SCAN gives Al₅NiCoTa [Pmm2, #25] a DOS within ~0.2 eV of E_F of 0.449 states/eV per atom.